DFT results

Crystal	Space group	Method	Shear modulus μ [GPa]	Young's modulus E [GPa]	Poisson's ratio σ	D_calc [g/cc]	Bulk modulus of elasticity [GPa]	A^U
Au7Al5	C2/m	r²SCAN	24.0	66.5	0.39	12.5	91.6	2.3
YNiB₄	I4/mmm, no. 139	r²SCAN	148	354	0.20	5.28	196	0.19